With vdW-DF3-opt2, we obtain for orthorhombic NbTaV (#74) a mean atomic volume of 16.8 Å³/atom. With GFN1-xTB (tight binding), we obtain for tetragonal InGa₂Al₃P₆ (#115) (at 1.5 gigapascals) a mean atomic volume of 22.0 Å³/atom. With r²SCAN, we obtain for trigonal LiBaZnF₆ (#149) a mean atomic volume of 14.5 Å³/atom. Calculations on monoclinic Hg₄SSe₃ (#6) with Stillinger-Weber (force field) yield a mean atomic volume of 27.3 Å³/atom. Calculations on orthorhombic Ba₂YAlO₅ (#74) with PBEsol yield a mean atomic volume of 15.8 Å³/atom. Calculations on orthorhombic V₆Mo₃MnCr₂ (#65) (-1.2% uniaxial strain parallel to [010]) with r2SCAN+rVV10 yield a mean atomic volume of 13.0 Å³/atom. Calculations on monoclinic ScZrIr₂ (#12) with r²SCAN yield a mean atomic volume of 17.2 Å³/atom. With r2SCAN+SOC, we obtain for monoclinic RhPt₅ (#12) (+3.6% uniaxial strain parallel to [100]) a mean atomic volume of 15.2 Å³/atom. Calculations on monoclinic Zr₂InAs (#8) with HSE06 yield a mean atomic volume of 22.3 Å³/atom. Calculations on Sn3GeO8 (Cmmm) with PET-OMAD-S (machine-learned potential) yield a mean atomic volume of 11.5 Å³/atom. Calculations on rhombohedral ScAsS₃ (#161) with PET-OMat-S (machine-learned potential) yield a mean atomic volume of 24.0 Å³/atom. With PBEsol, we obtain for rhombohedral Ga₂Al₂PN₃ (#160) a mean atomic volume of 12.8 Å³/atom. With PET-OMAD-S+D3(BJ) (machine-learned potential), we obtain for tetragonal BeZnCd₂Se₄ (#111) a mean atomic volume of 22.7 Å³/atom. With SevenNet-0 (machine-learned potential), we obtain for BaCaOS (P63mc) a mean atomic volume of 26.5 Å³/atom. Calculations on HfGaAl (P-6m2) with r²SCAN yield a mean atomic volume of 17.1 Å³/atom. Calculations on rhombohedral NaIBr₆ (#148) with PBEsol+SOC yield a mean atomic volume of 32.0 Å³/atom.